hexagonal TbAuCd (#189), pair: Au Cd by PET-OMat scaled to r2SCAN, in a cluster expansion on structures that the potential relaxed and DFT didn't (remark: or higher) => complete disordering temperature (MLIP-based cluster expansion, scaled to DFT) 4000 K